When gaseous Hf(OMe)4(CO) (name: carbonyltetramethoxohafnium) is calculated with ωB97X-D3(BJ), the largest O–Hf–O bond angle is 113 deg.